PW91 predicts that cubic InWO3 (Pm-3m) (started as R-3c) (remark: doubtful) has a density of electronic states g(E) within roughly 0.4 eV on either side of the Fermi level of 0.248 states/eV per atom.

DFT (r2SCAN) gives orthorhombic Ca2TaO4 (Cmce) (on the lattice of Ca2RuO4) a density of electronic states g(E) within roughly 0.4 eV on either side of the Fermi level of 0.315 states/eV per atom.

DFT (PBEsol) predicts that Ge3ZrPtS7 (I4mm) (remark: doubtful: the average over energy may be far from the value at the Fermi level itself, and can even change the other way) has a density of electronic states g(E) within roughly 0.4 eV on either side of the Fermi level of 0.275 states/eV per atom.

DFT-LDA gives tetragonal Sb2Sr2CaFe2O8 (I4/mmm) a density of electronic states g(E) within roughly 0.4 eV on either side of the Fermi level of 0.307 states/eV per atom, a spin polarization around the Fermi energy of -49.15 % and a maximum atom-resolved spin moment of 2.382 Bohr magnetons.

DFT (PBE) predicts that orthorhombic PbRuO4 (Cmmm) (at 4 GPa) has a density of electronic states g(E) within roughly 0.4 eV on either side of the Fermi level of 0.368 states/eV per atom and a maximum atom-resolved spin moment of 1.340 Bohr magnetons.

DFT (PBE) gives tetragonal Nb5Si3 (I4/mcm) a density of electronic states g(E) within roughly 0.4 eV on either side of the Fermi level of 0.430 states/eV per atom.

rSCAN predicts that rhombohedral H3Cu2O3Br (R-3m) (on the lattice of H3Cu2O3Cl) has a density of electronic states g(E) within roughly 0.4 eV on either side of the Fermi level of 0.422 states/eV per atom.

PBE+D3(BJ) gives Mo3ReS6Se2 (Cm) (-0.75% biaxial strain in the (100) plane) a density of electronic states g(E) within roughly 0.4 eV on either side of the Fermi level of 0.226 states/eV per atom, a total energy per atom referenced to zero strain of 1.467 meV/atom and a mean in-plane normal stress in the tension-positive convention of -1.697 GPa.

DFT (PBE) gives Co8Si3Ge (Pm) (+0.5% biaxial strain in the (001) plane) a density of electronic states g(E) within roughly 0.4 eV on either side of the Fermi level of 0.981 states/eV per atom, a spin polarization around the Fermi energy of -15.07 %, a maximum atom-resolved spin moment of 0.597 Bohr magnetons, a total energy per atom referenced to zero strain of 0.565 meV/atom and a mean in-plane normal stress in the tension-positive convention of 1.587 GPa.

DFT-LDA gives trigonal HfTiNbN3 (P-3m1) (+3% uniaxial strain along [0001]) a density of electronic states g(E) within roughly 0.4 eV on either side of the Fermi level of 0.402 states/eV per atom.

GFN1-xTB (tight binding) gives SnSi11 (C222) (-0.8% biaxial strain in the (001) plane) a density of electronic states g(E) within roughly 0.4 eV on either side of the Fermi level of 0.504 states/eV per atom, a total energy per atom referenced to zero strain of 1.810 meV/atom and a mean in-plane normal stress in the tension-positive convention of -2.086 GPa.

LAK gives NbW6MoPt4 (Pm) a density of electronic states g(E) within roughly 0.4 eV on either side of the Fermi level of 0.604 states/eV per atom.

PBE+U gives monoclinic In3Li5O4 (C2/m) a density of electronic states g(E) within roughly 0.4 eV on either side of the Fermi level of 0.159 states/eV per atom.

PW91 gives Pd5Mg3 (Pbam) (on the lattice of Pd5In3) a density of electronic states g(E) within roughly 0.4 eV on either side of the Fermi level of 0.346 states/eV per atom.

DFT (PBEsol) gives monoclinic HfTa2Nb4N7 (C2/m) a density of electronic states g(E) within roughly 0.4 eV on either side of the Fermi level of 0.375 states/eV per atom.

DFT (PBEsol) gives monoclinic Ba2Ni5Ge4 (C2/m) (+1.6% biaxial strain in the (010) plane) a density of electronic states g(E) within roughly 0.4 eV on either side of the Fermi level of 0.598 states/eV per atom, a total energy per atom referenced to zero strain of 4.418 meV/atom and a mean in-plane normal stress in the tension-positive convention of 2.284 GPa.

DFT (r2SCAN) gives orthorhombic Mo2C (Pbcn) (+1% biaxial strain in the (001) plane) a density of electronic states g(E) within roughly 0.4 eV on either side of the Fermi level of 0.557 states/eV per atom.

vdW-DF-C09 gives hexagonal VWB4 (P-6m2) a density of electronic states g(E) within roughly 0.4 eV on either side of the Fermi level of 0.301 states/eV per atom.

DFT (r2SCAN) predicts that monoclinic Sb4P3I3 (Pm) (remark: doubtful) has a density of electronic states g(E) within roughly 0.4 eV on either side of the Fermi level of 0.219 states/eV per atom.

PBE+D3(BJ) predicts that Hf2Pt3S2Se8 (P-3m1) has a density of electronic states g(E) within roughly 0.4 eV on either side of the Fermi level of 0.158 states/eV per atom.

revPBE gives triclinic ScNb2VB4 (P1) a density of electronic states g(E) within roughly 0.4 eV on either side of the Fermi level of 0.452 states/eV per atom.

DFT-LDA predicts that Nb2MoReS8 (Pmm2) (+0.8% uniaxial strain along [100]) has a density of electronic states g(E) within roughly 0.4 eV on either side of the Fermi level of 0.246 states/eV per atom.

AM05 gives Ba2Mn2Sb2O (P63/mmc) (-1% biaxial strain in the (0001) plane) a density of electronic states g(E) within roughly 0.4 eV on either side of the Fermi level of 0.494 states/eV per atom, a spin polarization around the Fermi energy of -48.23 % and a maximum atom-resolved spin moment of 4.158 Bohr magnetons.

rev-vdW-DF2 predicts that trigonal AsAl3B2N6 (P3m1) (at 3 GPa) (remark: doubtful) has a density of electronic states g(E) within roughly 0.4 eV on either side of the Fermi level of 0.222 states/eV per atom.